DFT results

When 4H-SiC (P63mc) doped with selenium to 1.3×10²¹ cm⁻³ (2.78% of the silicon sites) (periodic neutral impurity centers of 3m symmetry, pseudo-cubic site with a first shell of 4 C, pristine r2SCAN lattice vectors, non-SOC calculation) is calculated with DFT-r2SCAN (remark: not checked against measurements; another form is close in energy, and other methods may prefer it), the calculated average energy of the dopant-induced band in the gap above E_v is 1.95 eV, the calculated energy of the in-gap impurity band bottom with respect to the valence band edge is 1.47 eV, the calculated in-gap impurity band maximum above the valence band edge is 2.36 eV, the electron occupancy of the impurity band in the bandgap is 100 %, the degree of localisation on Se of the impurity band in the gap is 21 % and the degree of localisation of the in-gap impurity band on the atoms neighbouring Se is 45 %.
When MgZnO2 (Pmc21) with Zr on 6.25% of the Zn sites (1.3×10²¹ cm⁻³) (ordered alloy, periodic array of neutral dopants, at the undoped r2SCAN lattice, no spin-orbit coupling) is calculated with DFT-r2SCAN (remark: not checked against measurements), the calculated average energy of the dopant-induced band in the gap above E_v is 2.82 eV, the calculated energy of the in-gap impurity band bottom with respect to the valence band edge is 2.34 eV, the calculated in-gap impurity band maximum above the valence band edge is 2.93 eV, the electron occupancy of the impurity band in the bandgap is 100 %, the degree of localisation on Zr of the impurity band in the gap is 3 % and the degree of localisation of the in-gap impurity band on the atoms neighbouring Zr is 2 %.